Compound  Case  Functional  Remark  Result
low-density a-InGaZnO4 (ρ = 5.24 g/cm³)  O atom (neighbours Zn at 1.95 Å (which has 4 O), Zn at 2.06 Å (4 O), In at 2.13 Å (5 O), In at 2.26 Å (4 O); 3.2 Å from the defect) at an O vacancy holding one H (charge 0; as H on metal; the missing O was bonded to 2 In and 1 Ga; nearest metals Ga at 2.0 Å, In at 2.3 Å, In at 2.9 Å, Ga at 3.0 Å and In at 3.5 Å)  DFT-r2SCAN  a learned potential made the glass; it may ionize in a larger cell; this form is never the stable one in HSE06  net s spin on the atom (in its PAW sphere) 0.011 electrons; net p spin on the atom (in its PAW sphere) 0.045 electrons
amorphous GaZnO_x (Ga/Zn = 5/1)  Ga atom (neighbours O at 1.80, 1.83, 1.86 and 1.87 Å; nearest metal Ga at 3.04 Å; 3.36 Å from the defect) at an O vacancy holding one H (charge 0; as H on metal; the missing O was bonded to 2 Ga and 1 Zn; nearest metals Ga at 1.6 Å, Zn at 2.1 Å, Ga at 2.8 Å, Ga at 3.1 Å and Ga at 3.2 Å)  DFT-r2SCAN  a learned potential made the glass; this form is never the stable one in HSE06  net s spin on the atom (in its PAW sphere) 0.006 electrons; net p spin on the atom (in its PAW sphere) 0.005 electrons; net d spin on the atom (in its PAW sphere) 0.001 electrons